Calculated properties

Crystal; Space group; Case; Functional; Remark; Fermi-contact hyperfine coupling a for silicon-29 [MHz]; Anisotropic HF interaction constant b for ²⁹Si (defined by A∥ = a + 2b) [MHz]
4H-SiC; P63mc; complex of substitutional beryllium on the silicon site and substitutional aluminum on the silicon site, 4H polytype, charge -1, spin 1, on the hexagonal site of Si and the hexagonal site of Si, about C1 symmetry, nucleus: Si with 4 C at 1.84 to 1.90 Å, 1.87 Å from the atom with the most spin; DD-PBE0 on HSE06 geometries; "the ground state is unsure; the isotropic part lacks core polarization"; 11.7; -0.48
diamond cubic Si; Fd-3m; complex of the vanadium interstitial and substitutional gold, charge 0, spin 1, about C3v symmetry, nucleus: Si with 3 Si at 2.34 to 2.41 Å, 1 Au at 2.44 Å and 1 V at 2.74 Å, 2.74 Å from the atom with the most spin, mean of 3 alike; DD-PBE0 on HSE06 geometries; the isotropic part lacks core polarization; 24.1; 3.23